NiTiO<sub>3</sub> (space group P1, #1) by r2SCAN+U -> electron effective mass for density of states calculations 8.0 m₀, CB effective density of states at 300 K 5.7e+20 cm⁻³, spacing of the two lowest conduction bands in the spin channel of the CBM 0.01 eV, E<sub>CBM</sub>(opposite spin) − E<sub>CBM</sub> 0.05 eV, hole effective mass m<sub>p</sub>* 9.0 m₀, hole density-of-states effective mass 4.4 m₀
C<sub>4</sub>H<sub>10</sub>Cl<sub>4</sub>HfSe<sub>2</sub> (space group P2<sub>1</sub>, #4) by r2SCAN+rVV10 -> electron effective mass for density of states calculations 15 m₀, CB effective density of states at 300 K 1.4e+21 cm⁻³, energy separation to the next conduction band 0.00 eV, hole effective mass m<sub>p</sub>* 2.5 m₀, hole density-of-states effective mass 3.7 m₀, valence band effective density of states N<sub>v</sub> at 300 K 1.8e+20 cm⁻³